HSE06 at r2SCAN's lattice predicts that the zirconium–aluminum complex (Zr(Y)–Al(Y)) in cubic Y₂O₃ (defect charge -1, C1 point symmetry) (remark: the structure may be metastable in r2SCAN) has a mean distance from Al to 3 O neighbours (for the defect's Al) of 1.847 Å.
RPBE at r2SCAN's lattice predicts that the vacancy–aluminum complex (Vac(O)–Al(Ga)) in monoclinic ZnGaInO₄ in P2/m (C1-symmetry configuration with q = +2, row-wise Ga–Zn order) (remark: the structure may be metastable in r2SCAN) has a mean distance from Al to 3 O neighbours (for the defect's Al) of 1.759 Å.
r2SCAN meta-GGA gives Al on Si's site next to N on O's site in α-quartz SiO2 in P3221 (charge 0, C1 symmetry) a mean distance from Al to 3 O neighbours (for the defect's Al) of 1.702 Å, a bond length N-Si (at the defect) of 1.764 Å and a net spin moment of 2 μB.